Simulation summary

With r2SCAN, we obtain for hexagonal CeGa3Pd2 in P6/mmm an absorption of a small sphere in water (400 to 700 nm) of 21 μm²/μm³ and an absorption of a small sphere in water (700 to 1350 nm) of 5.8 μm²/μm³.
With r2SCAN, we obtain for orthorhombic C3MoTi2 in Pnma an absorption of a small sphere in water (400 to 700 nm) of 11 μm²/μm³ and an absorption of a small sphere in water (700 to 1350 nm) of 7.6 μm²/μm³.
With r2SCAN, we obtain for cubic BaCuSr3 in Pm-3m an absorption of a small sphere in water (400 to 700 nm) of 50 μm²/μm³ and an absorption of a small sphere in water (700 to 1350 nm) of 8.5 μm²/μm³.
Calculations on hexagonal Bi2Tl in P6/mmm with r2SCAN+rVV10 yield an absorption of a small sphere in water (400 to 700 nm) of 14 μm²/μm³ and an absorption of a small sphere in water (700 to 1350 nm) of 3.1 μm²/μm³.
Calculations on tetragonal Au12Pd3Pt in P4/mmm with r2SCAN yield an absorption of a small sphere in water (400 to 700 nm) of 19 μm²/μm³ and an absorption of a small sphere in water (700 to 1350 nm) of 5.6 μm²/μm³.
Calculations on tetragonal Ga2HfTa2 in P4/mbm with r2SCAN yield an absorption of a small sphere in water (400 to 700 nm) of 13 μm²/μm³ and an absorption of a small sphere in water (700 to 1350 nm) of 6.7 μm²/μm³.
Calculations on BaPd2Zn3 in Cmcm with r2SCAN yield an absorption of a small sphere in water (400 to 700 nm) of 23 μm²/μm³ and an absorption of a small sphere in water (700 to 1350 nm) of 5.6 μm²/μm³.
Calculations on tetragonal Ca2Ga4MgZn3 in P-4m2 with r2SCAN yield an absorption of a small sphere in water (400 to 700 nm) of 15 μm²/μm³ and an absorption of a small sphere in water (700 to 1350 nm) of 6.4 μm²/μm³.
Calculations on orthorhombic Ca2Te3Y in Immm with r2SCAN+rVV10 yield an absorption of a small sphere in water (400 to 700 nm) of 3.6 μm²/μm³ and an absorption of a small sphere in water (700 to 1350 nm) of 20 μm²/μm³.
With r2SCAN, we obtain for tetragonal Al2Pt9Zn in P4/mmm an absorption of a small sphere in water (400 to 700 nm) of 11 μm²/μm³ and an absorption of a small sphere in water (700 to 1350 nm) of 5.0 μm²/μm³.
Calculations on monoclinic Ba2Ge2NNi2 in C2/m with r2SCAN yield an absorption of a small sphere in water (400 to 700 nm) of 24 μm²/μm³ and an absorption of a small sphere in water (700 to 1350 nm) of 6.8 μm²/μm³.
With r2SCAN+rVV10, we obtain for BaBiAs in C2/m an absorption of a small sphere in water (400 to 700 nm) of 14 μm²/μm³ and an absorption of a small sphere in water (700 to 1350 nm) of 6.4 μm²/μm³.
Calculations on tetragonal CaIn3 in I4/mmm with r2SCAN yield an absorption of a small sphere in water (400 to 700 nm) of 12 μm²/μm³ and an absorption of a small sphere in water (700 to 1350 nm) of 2.3 μm²/μm³.
With r2SCAN, we obtain for orthorhombic Al7Ni5Sc in Imm2 an absorption of a small sphere in water (400 to 700 nm) of 15 μm²/μm³ and an absorption of a small sphere in water (700 to 1350 nm) of 5.1 μm²/μm³.
Calculations on tetragonal BaCo2Si2 in I4/mmm with r2SCAN yield an absorption of a small sphere in water (400 to 700 nm) of 19 μm²/μm³ and an absorption of a small sphere in water (700 to 1350 nm) of 6.9 μm²/μm³.
Calculations on tetragonal FeGa3Ir4 in P4/mmm with r2SCAN yield an absorption of a small sphere in water (400 to 700 nm) of 11 μm²/μm³ and an absorption of a small sphere in water (700 to 1350 nm) of 4.9 μm²/μm³.